DFT results

vdW-DF2 predicts that triclinic Pb₅GaSTe₅ (P1, triclinic) (long dopant–dopant distance) (remark: doubtful: it includes the strain energy of another functional's geometry) has an interaction energy of the pair (negative for attraction) of -0.676 eV.